O-site vacancy in 2:1 In:Zn amorphous oxide (cation atomic ratio), mean over 5 sites with 4 In around the O site, Fermi level at the conduction band minimum, against ½O2 by hybrid DFT (HSE06) (remark: a learned potential made the glass; not checked against measurements) => charged-state formation energy (q = +2) 1.91 eV
0.25 ML O(hcp)/Ru(0001)-(2×2), surface Ru atom (bonded to H and 9 Ru, and to Al of the adsorbate; 1.2 Å below the adsorbate-free surface's top heavy atom) beside reacted AlHMe2 (split into CH4Al (on O and Ru) and CH3 (on Ru)), coverage 0.99 × 10¹⁴ cm⁻² by r2SCAN ΔSCF on r2SCAN+rVV10 geometries (remark: its lab check passed, but had no case like this; other products may be lower) => Ru 3d5/2 binding energy (referenced to the Fermi level, calibrated to one measured line) 279.72 eV, Ru 3d5/2 chemical shift referenced to the substrate's own Ru 3d5/2 line -0.27 eV, Ru 3d5/2 initial-state shift vs. the substrate line -0.37 eV, ΔBE_final(Ru 3d5/2) vs. substrate peak 0.10 eV